DFT results

At the r2SCAN+SOC level, V_Ag^{×} in AgSn2InTe4 (P2/m) (32-atom supercell, elemental reference states) (remark: doubtful: it includes the strain energy of another functional's geometry) shows an energy of formation of 0.12 eV.

According to HSE12, a vanadium dopant on a titanium site in TiNb2Cu (P4mm) (1-in-8 replacement) has a density of states N(E) averaged over approximately E_F ± 0.4 eV of 0.659 states/eV per atom.

At the optB86b-vdW level, iron(II,III) oxide (Fd-3m) (remark: doubtful: the cells may be in different spin or electronic states, so their differences needn't come from the stated change) shows a density of states N(E) averaged over approximately E_F ± 0.4 eV of 0.861 states/eV per atom, a spin polarisation near the Fermi level of -91.57 % and a largest single-site spin moment (m_max) of 3.390 μ_B. As measured, it has an ordered moment of 3.6 μB (single crystal, for Fe, 298 K, B (octahedral) site, possibly 1.2% Ti, room temperature uncertain).

According to PBEsol, V_Rh^{×} (site 5 of 5) in CrFeRh14 (P4/mmm) (32-atom supercell, elemental reference states) has an energy of formation of 2.27 eV.

At the HSE06 level, Ru2CuAl3 (Cmmm) (remark: doubtful: it includes the strain energy of another functional's geometry) shows an E_form of -0.77 eV/atom.

At the r2SCAN level, Sn_Al (next to 4 Pt) in Pt2CuAl3 (P-4m2) (1-in-12 replacement) shows a substitutional energy of 1.03 eV.

According to HSE06, MoMn2B4(100) surface (Immm) (4.5 Å thick film) (remark: doubtful: it includes the strain energy of another functional's geometry) has a surface energy γ of 2.91 J/m^2.

At the r2SCAN level, HfFeGe (P4/nmm) shows a density of states N(E) averaged over approximately E_F ± 0.2 eV of 0.474 states/eV per atom.

At the PBEsol level, S_I in SrFeO6I (P312) (1-in-6 replacement) (remark: not the ground state) shows a calculated electronic gap between occupied and empty levels of 0.000 eV.

At the r2SCAN+D3(BJ) level, a sheet of ordered Sb2Se0.5Te2.5 (P2/m) (N = 2 layers) shows a mean distance to the closest neighbouring atom of 2.994 Å, a distance between the outermost atomic planes of 17.66 Å and an average interlayer spacing of 10.29 Å.

At the HSE06+D3(BJ) level, Nb2CSTe (P3m1) shows a calculated electronic gap between occupied and empty levels of 0.000 eV.

At the r2SCAN level, V_Ni^{×} (site 4 of 4) in YZr2Ni9 (P4/mmm) (48-atom supercell, elemental reference states) shows an energy of formation of 1.19 eV.